DFT results

r2SCAN ΔSCF gives a hydroxyl's O at interstitial H (charge +1) in low-density a-InGaZnO4 model with ρ = 5.24 g·cm⁻³ (remark: a learned potential made the glass; without the cell's charged background, about 0.2 eV higher per unit of positive charge; some sites aren't minima in HSE06; some sites include a lasting rearrangement of the glass) a chemical shift of the O 1s binding energy with respect to its average in the defect-free film, averaged over the 5 O atoms bound to 1 In and 1 Ga of 1.68 eV and an average O 1s binding energy shift of the 3 O atoms coordinated by 3 Zn, with respect to the O average in the defect-free film of 1.39 eV.

HSE06 ΔSCF gives an O atom (bonded to 3 Al at 1.90 to 1.93 Å; 2.5 Å from the defect's centre; 2.1 Å into the amorphous Al2O3 from the interface at the C face (000-1) of 4H-SiC) at an O vacancy (charge 0; 2.1 Å into the amorphous Al2O3 from the interface at the C face (000-1) of 4H-SiC) in a stack of Al2O3 on 4H-SiC(0001) (remark: atoms' shifts narrowly missed their lab check; one small model of the interface) an O 1s CLS vs. mean BE inside defect-free a-Al2O3 of -0.73 eV.

PBEsol ΔSCF on r2SCAN+rVV10 geometries predicts that an O atom (in a molecule with no bond to the surface; bonded to C; one of 6 alike) of intact adsorbed dicobalt hexacarbonyl tert-butylacetylene on hydroxylated α-Al2O3(0001) termination with 15.3 μ-OH/nm² (θ = 0.73 nm⁻²) (remark: not checked against measurements; less sure, as electrons probably drifted into a level that the hole pulls down) has a core-level O 1s binding-energy shift (relative to O bonded to C in gaseous CCTBA) of -0.97 eV.

HSE06 ΔSCF gives an O atom (bonded to 1 Si at 1.63 Å and 1 Al at 1.69 Å with an angle of 124°; 4.7 Å from the defect's centre; 0.8 Å into the amorphous SiO2 from the interface) at interstitial H (charge -1; 2.2 Å into the amorphous Al2O3 from the interface) in a stack of a-Al2O3-coated a-SiO2 (remark: atoms' shifts narrowly missed their lab check; one small model of the interface; includes a wider rearrangement of the stack) an O 1s binding energy shift with respect to the same atom without the defect of -0.56 eV.

r2SCAN ΔSCF on HSE06 geometries predicts that an O atom (bonded to 3 Hf at 2.03 to 2.28 Å; 2.4 Å from the defect's centre; 2.8 Å into the amorphous HfO2 from the interface) at an O vacancy (charge 0; 2.7 Å into the amorphous HfO2 from the interface) in a stack of HfO2/Si(001) interface (remark: atoms' shifts narrowly missed their lab check; one small model of the interface) has an O 1s CLS vs. mean BE inside defect-free a-HfO2 of -0.50 eV.

r2SCAN ΔSCF on HSE06 geometries gives an O atom (bonded to 1 H at 0.97 Å and 2 Hf at 2.03 to 2.18 Å; bonded to the added H; 0.1 Å into the monoclinic HfO2 from the interface) at an O vacancy with added 2 H (charge +4; 0.5 Å into the amorphous SiO2 from the interface) in a stack of m-phase HfO2(001) on an amorphous SiO2 layer (remark: atoms' shifts narrowly missed their lab check; one small model of the interface; atoms move off their sites; the passivant doesn't stay bonded at the defect) an O 1s binding energy shift with respect to the same atom without the defect of 3.66 eV.

PBEsol ΔSCF on HSE06 geometries predicts that an O atom (bonded to 3 Al at 1.77 to 1.97 Å; 2.8 Å from the defect's centre; 2.6 Å into the amorphous Al2O3 from the interface) at an O vacancy (charge 0; 4.2 Å into the amorphous Al2O3 from the interface) in a stack of a-Al2O3-coated a-In3GaZn2O8 (remark: atoms' shifts narrowly missed their lab check; one small model of the interface) has an O 1s CLS vs. mean BE inside defect-free a-Al2O3 of 0.05 eV, an O 1s core-level shift in the initial-state approximation, relative to the average for atoms inside the amorphous Al2O3 in the absence of the defect of 0.36 eV and a core-hole relaxation contribution to the O 1s chemical shift vs. the defect-free a-Al2O3 interior average of -0.31 eV.

PBEsol ΔSCF on r2SCAN geometries gives an O atom (bonded to 2 Si at 1.61 to 1.65 Å with an angle of 144°; 2.7 Å from the defect's centre; 4.7 Å into the amorphous SiO2 from the electrode's outer plane) at N on O's site (2.1 Å into the amorphous SiO2 from the electrode's outer plane) in a stack of a-HfO2 and a-SiO2 between two TiN(001) electrodes (+1.7 O/nm²) (remark: atoms' shifts narrowly missed their lab check; one small model of the interface; the stack has a lower, rebuilt form; the shift's zero is unsure by a few tenths of an eV; includes this model's interface dipole) a ΔBE(O 1s) vs. the defect-free a-HfO2 average at 3–5.5 Å from the metal of 0.76 eV, an O 1s core-level shift in the initial-state approximation, referenced to the average over sites 3–5.5 Å from the metal in defect-free a-HfO2 of -0.51 eV and a total minus initial-state O 1s binding-energy shift, both referenced to the average 3–5.5 Å from the metal in amorphous HfO2 without the defect of 1.27 eV.